First-principles data

With LAK on r2SCAN geometries, we obtain for a Zn atom (neighbours O at 1.88, 1.98 and 2.27 Å; nearest metal Zn at 2.66 Å; 2.97 Å from the defect) with the most spin in its sphere at an O vacancy holding one H (charge 0; as H on metal; the missing O was bonded to 1 Ga and 3 Zn; nearest metals Zn at 1.9 Å, Zn at 2.1 Å, Ga at 2.1 Å, Zn at 3.0 Å and Ga at 3.3 Å) in amorphous oxide of Ga and Zn in the atomic ratio 1:1 (remark: not checked against measurements; a learned potential made the glass; the structure isn't a minimum in HSE06; it may ionize in a larger cell; the isotropic part lacks core polarization; this form is never the stable one in HSE06) a ⁶⁷Zn Fermi contact coupling constant of 619 MHz, a ⁶⁷Zn hyperfine tensor eigenvalue closest to zero of 609 MHz, a zinc-67 principal hyperfine parameter A of intermediate magnitude of 610 MHz and a largest-magnitude principal component of the zinc-67 hyperfine interaction of 636 MHz. Calculations on a Zn atom (neighbours O at 1.95, 1.97 and 1.97 Å; nearest metal Zn at 2.72 Å; 2.11 Å from the defect) at an O vacancy (charge +1; the missing O was bonded to 4 Zn; nearest metals Zn at 1.8 Å, Zn at 2.1 Å, Zn at 3.1 Å, Zn at 3.2 Å and In at 3.4 Å) in amorphous mixed oxide of indium, gallium and zinc in the atomic proportions 1:1:4 with DFT-r2SCAN (remark: not checked against measurements; a learned potential made the glass; it may ionize in a larger cell; the isotropic part lacks core polarization; this form is never the stable one in HSE06) yield a ⁶⁷Zn Fermi contact coupling constant of 245 MHz, a ⁶⁷Zn hyperfine tensor eigenvalue closest to zero of 235 MHz, a zinc-67 principal hyperfine parameter A of intermediate magnitude of 236 MHz and a largest-magnitude principal component of the zinc-67 hyperfine interaction of 263 MHz.